Simulation summary

When an isolated pair of neutral Cu and Se atoms (lowest electronic state found, spin-unrestricted) is calculated with scalar-relativistic r2SCAN, the net number of unpaired spins at a separation of 2 Å is 1. We ran scalar-relativistic Hartree-Fock on a free pair of neutral sulfur and titanium atoms (lowest electronic state found, spin-unrestricted) (remark: unlike r2SCAN's) and found that its net number of unpaired spins at a separation of 1.4 Å is 0.00.